Computed values

Ti2MoIr in Fm-3m, (110) surface by r2SCAN+rVV10 → surface energy σ 2.95 J m-2